O2Te [C2/c, monoclinic], valence-band holes
functional: r2SCAN+SOC
Seebeck coefficient S at T = 900 K and doping concentration 1e+18 cm⁻³: 688 μV K⁻¹
Seebeck coefficient S at T = 900 K and doping concentration 1e+19 cm⁻³: 490 μV K⁻¹
Seebeck coefficient S at T = 900 K and doping concentration 1e+20 cm⁻³: 296 μV K⁻¹
Seebeck coefficient S at T = 900 K and doping concentration 1e+21 cm⁻³: 131 μV K⁻¹

AgAuBa4O6 [Cmcm, orthorhombic], valence-band holes
functional: r2SCAN+SOC
Seebeck coefficient S at T = 900 K and doping concentration 1e+18 cm⁻³: 704 μV K⁻¹
Seebeck coefficient S at T = 900 K and doping concentration 1e+19 cm⁻³: 506 μV K⁻¹
Seebeck coefficient S at T = 900 K and doping concentration 1e+20 cm⁻³: 310 μV K⁻¹
Seebeck coefficient S at T = 900 K and doping concentration 1e+21 cm⁻³: 129 μV K⁻¹

Bi2Cl8Hg3S2 [C2/m, monoclinic], negative charge carriers (e⁻)
functional: r2SCAN+SOC
Seebeck coefficient S at T = 900 K and doping concentration 1e+18 cm⁻³: -719 μV K⁻¹
Seebeck coefficient S at T = 900 K and doping concentration 1e+19 cm⁻³: -521 μV K⁻¹
Seebeck coefficient S at T = 900 K and doping concentration 1e+20 cm⁻³: -322 μV K⁻¹
Seebeck coefficient S at T = 900 K and doping concentration 1e+21 cm⁻³: -118 μV K⁻¹

As2CaZn2 [P-3m1, trigonal], valence-band holes
functional: r2SCAN+SOC
remark: The undoped crystal's own electrons and holes change the coefficient by 10 μV/K or more up to 10¹⁸ per cm³ at 900 K, and the second set's often at heavier doping and lower temperature too. Those values hang on the gap, and on giving electrons and holes the same relaxation time. r2SCAN usually makes a gap too narrow. HSE06 gives these bands a gap of 1.18 eV
Seebeck coefficient S at T = 900 K and doping concentration 1e+18 cm⁻³: 362 μV K⁻¹
Seebeck coefficient S at T = 900 K and doping concentration 1e+19 cm⁻³: 375 μV K⁻¹
Seebeck coefficient S at T = 900 K and doping concentration 1e+20 cm⁻³: 200 μV K⁻¹
Seebeck coefficient S at T = 900 K and doping concentration 1e+21 cm⁻³: 82 μV K⁻¹

Ca2H6Ru [Fm-3m, cubic], negative charge carriers (e⁻)
functional: HSE06+SOC
Seebeck coefficient S at T = 900 K and doping concentration 1e+18 cm⁻³: -687 μV K⁻¹
Seebeck coefficient S at T = 900 K and doping concentration 1e+19 cm⁻³: -489 μV K⁻¹
Seebeck coefficient S at T = 900 K and doping concentration 1e+20 cm⁻³: -294 μV K⁻¹
Seebeck coefficient S at T = 900 K and doping concentration 1e+21 cm⁻³: -122 μV K⁻¹

Ba3In2O5Cl2 [I4/mmm], holes
functional: r2SCAN+SOC
Seebeck coefficient S at T = 900 K and doping concentration 1e+18 cm⁻³: 665 μV K⁻¹
Seebeck coefficient S at T = 900 K and doping concentration 1e+19 cm⁻³: 467 μV K⁻¹
Seebeck coefficient S at T = 900 K and doping concentration 1e+20 cm⁻³: 270 μV K⁻¹
Seebeck coefficient S at T = 900 K and doping concentration 1e+21 cm⁻³: 103 μV K⁻¹

Na2BeF4 [P21/c], holes
functional: HSE06+SOC
remark: The holes are so heavy that they may hop rather than move in bands, which the calculation assumes
Seebeck coefficient S at T = 900 K and doping concentration 1e+18 cm⁻³: 938 μV K⁻¹
Seebeck coefficient S at T = 900 K and doping concentration 1e+19 cm⁻³: 739 μV K⁻¹
Seebeck coefficient S at T = 900 K and doping concentration 1e+20 cm⁻³: 541 μV K⁻¹
Seebeck coefficient S at T = 900 K and doping concentration 1e+21 cm⁻³: 342 μV K⁻¹

zircon GeO4Th, negative charge carriers (e⁻)
functional: r2SCAN+SOC
Seebeck coefficient S at T = 900 K and doping concentration 1e+18 cm⁻³: -564 μV K⁻¹
Seebeck coefficient S at T = 900 K and doping concentration 1e+19 cm⁻³: -366 μV K⁻¹
Seebeck coefficient S at T = 900 K and doping concentration 1e+20 cm⁻³: -181 μV K⁻¹
Seebeck coefficient S at T = 900 K and doping concentration 1e+21 cm⁻³: -56 μV K⁻¹

Al2Si2Sr [P-3m1, trigonal], valence-band holes
functional: HSE06+SOC
Seebeck coefficient S at T = 900 K and doping concentration 1e+18 cm⁻³: -66 μV K⁻¹
Seebeck coefficient S at T = 900 K and doping concentration 1e+19 cm⁻³: -61 μV K⁻¹
Seebeck coefficient S at T = 900 K and doping concentration 1e+20 cm⁻³: -11 μV K⁻¹
Seebeck coefficient S at T = 900 K and doping concentration 1e+21 cm⁻³: 80 μV K⁻¹

Ca4Bi6O13 [Amm2], electrons
functional: r2SCAN+SOC
Seebeck coefficient S at T = 900 K and doping concentration 1e+18 cm⁻³: -640 μV K⁻¹
Seebeck coefficient S at T = 900 K and doping concentration 1e+19 cm⁻³: -442 μV K⁻¹
Seebeck coefficient S at T = 900 K and doping concentration 1e+20 cm⁻³: -244 μV K⁻¹
Seebeck coefficient S at T = 900 K and doping concentration 1e+21 cm⁻³: -58 μV K⁻¹

Mg2OSe [Pmmn], electrons
functional: HSE06+SOC
Seebeck coefficient S at T = 900 K and doping concentration 1e+18 cm⁻³: -516 μV K⁻¹
Seebeck coefficient S at T = 900 K and doping concentration 1e+19 cm⁻³: -325 μV K⁻¹
Seebeck coefficient S at T = 900 K and doping concentration 1e+20 cm⁻³: -179 μV K⁻¹

Ba2BiO6V [Cmc2_1, orthorhombic], valence-band holes
functional: r2SCAN+SOC
remark: The holes are so heavy that they may hop rather than move in bands, which the calculation assumes
Seebeck coefficient S at T = 900 K and doping concentration 1e+18 cm⁻³: 769 μV K⁻¹
Seebeck coefficient S at T = 900 K and doping concentration 1e+19 cm⁻³: 570 μV K⁻¹
Seebeck coefficient S at T = 900 K and doping concentration 1e+20 cm⁻³: 371 μV K⁻¹
Seebeck coefficient S at T = 900 K and doping concentration 1e+21 cm⁻³: 167 μV K⁻¹